First-principles data

[DFT (r2SCAN)] YRh2GaSi [P4/nmm], neutral Si vacancy (VSi), relative to the pure elements, supercell of 30 atoms: E_form = 3.2 eV